Calculated properties

At the r2SCAN with half a core hole level, an O atom (of a hydroxyl; neighbours Zn at 2.03 Å (which has 4 O), Zn at 2.05 Å (4 O), In at 2.47 Å (6 O); H at 0.968 Å; 0.97 Å from the defect) at interstitial H (charge +1; as a hydroxyl; nearest metals Zn at 2.5 Å, Zn at 2.5 Å, In at 2.8 Å, Zn at 3.4 Å and In at 3.5 Å) in low-density amorphous InGaZnO4 (5.53 g/cm³) (broadened by 1 eV, energy scale aligned to the experimental peak of ZnO) (remark: such values missed their lab check; a learned potential made the glass) shows an onset of the O K-edge absorption (where the cross-section reaches 0.25 Mb) of 533.82 eV, a centroid of the O K-edge absorption (over 528 to 548 eV) of 539.75 eV, a peak energy of the O K-edge absorption (1st of 3 peaks) of 536.1 eV, a peak energy of the O K-edge absorption (2nd of 3 peaks) of 539.2 eV and a peak energy of the O K-edge absorption (3rd of 3 peaks) of 545.3 eV.